Computed values

r²SCAN+rVV10 gives PbSnGeTe<sub>3</sub> (#156) a volume of 30.9 Å³/atom.

r2SCAN meta-GGA gives KCuMgSiS<sub>4</sub> (#7) a volume of 22.0 Å³/atom.

r2SCAN meta-GGA predicts that Ag<sub>2</sub>AuGe (#25) has a volume of 17.6 Å³/atom.

HSE06 hybrid DFT gives BaTa<sub>2</sub>Se<sub>4</sub> (#57) a volume of 24.8 Å³/atom.